Simulation summary

[r²SCAN+rVV10] a-Ba0.4Al0.35Hf0.25O1.43 (remark: a learned potential made the glass; this method failed its lab check; its conductivities tend to be low): Allen-Feldman thermal conductivity (600 K) = 0.613 W/(m K)
[r²SCAN+rVV10] a-In0.53Al0.3Ga0.11Si0.06O1.53 (remark: a learned potential made the glass): harmonic heat capacity (500 K) = 0.538 J/(g K), harmonic heat capacity (600 K) = 0.559 J/(g K)
[r²SCAN+rVV10] a-In2O3-SnO2-ZnO (molar ratio 69.1:14.1:16.7) (remark: a learned potential made the glass): mean Born charge (In) = 3.26 e, mean Born charge (O) = -2.15 e, mean Born charge (Sn) = 4.03 e, mean Born charge (Zn) = 2.16 e
[r²SCAN+rVV10] amorphous Ti36Ge31Hf26La7 oxide (remark: a learned potential made the glass; this method failed its lab check; its conductivities tend to be low): Allen-Feldman thermal conductivity (100 K) = 0.379 W/(m K), Allen-Feldman thermal conductivity (150 K) = 0.526 W/(m K), Allen-Feldman thermal conductivity (200 K) = 0.635 W/(m K), Allen-Feldman thermal conductivity (250 K) = 0.715 W/(m K), Allen-Feldman thermal conductivity (400 K) = 0.851 W/(m K), Allen-Feldman thermal conductivity (500 K) = 0.895 W/(m K)
[r²SCAN+rVV10] a-S0.57Si0.23Ag0.2 (remark: a learned potential made the glass; this method failed its lab check; its conductivities tend to be low): Allen-Feldman thermal conductivity (100 K) = 0.191 W/(m K), Allen-Feldman thermal conductivity (150 K) = 0.222 W/(m K), Allen-Feldman thermal conductivity (200 K) = 0.239 W/(m K), Allen-Feldman thermal conductivity (250 K) = 0.249 W/(m K), Allen-Feldman thermal conductivity (400 K) = 0.263 W/(m K), Allen-Feldman thermal conductivity (500 K) = 0.267 W/(m K)
[hybrid DFT (HSE06)] a-Si-N-O (40 at.% N and 20 at.% O, balance Si), copper interstitial defect (Cu_i), mean over sites (remark: this method missed its lab check in oxides; a learned potential made the glass; only 2 of 6 sites gave a value): vertical level above valence band (charge +1 to +2) = -0.74 eV, vertical level below conduction band (charge +1 to +2) = 5.70 eV
[a learned potential] amorphous Ge30Sb19Si9Se42: density = 4.602 g/cm³, number density = 34.373 atoms/nm³, mean coordination = 3.047
[r²SCAN+rVV10] a-SnZnInOx (Sn:Zn:In = 49:26:25) (remark: a learned potential made the glass): mean Born charge (In) = 3.32 e, mean Born charge (O) = -2.08 e, mean Born charge (Sn) = 4.01 e, mean Born charge (Zn) = 2.19 e
[r²SCAN with HSE06's shift] amorphous silicon strontium oxynitride (Si0.91Sr0.09O1.342N0.379) (remark: a learned potential made the glass): theoretical Tauc gap = 6.084 eV, refractive index at 633 nm = 1.634
[hybrid DFT (HSE06)] a-O-Ti (33.3 at.% Ti, balance O), iron interstitial defect (Fe_i) (remark: this method failed its lab check; a learned potential made the glass): standard deviation over sites of the transition level above valence band (+4/+3) = 0.25 eV, standard deviation over sites of the transition level above valence band (+3/+2) = 0.25 eV
[r²SCAN+rVV10] amorphous silicon-hydrogen (82 at.% Si and 18 at.% H, ρ = 2.341 g/cm³) (remark: a learned potential made the glass): Young's modulus = 101.266 GPa, mean coordination = 4.026, mean bond length = 2.326 Å, formation energy = 0.256 eV/atom, pressure = 4.883 GPa
[r²SCAN+rVV10] a-Se-Ge-Sb (30 at.% Ge and 10 at.% Sb, balance Se) (remark: a learned potential made the glass; this method failed its lab check; its conductivities tend to be low): Allen-Feldman thermal conductivity (600 K) = 0.171 W/(m K)
[r²SCAN with HSE06's shift] amorphous Ge41S22Te19Se18 (remark: a learned potential made the glass): refractive index at 1550 nm = 3.312
[r²SCAN+rVV10] a-Al0.82Ti0.13Ta0.05O1.62 (remark: a learned potential made the glass): density = 3.71 g/cm³
[DFT (r2SCAN)] Zr0.64Ti0.17Al0.12W0.07 metallic glass (remark: a learned potential made the glass): density = 6.580 g/cm³, mean coordination = 12.283, mean bond length = 3.097 Å, formation energy = 0.024 eV/atom
[DFT (r2SCAN)] amorphous Sn42Mg30Zr20Zn8 oxide (remark: a learned potential made the glass): static dielectric constant = 14.492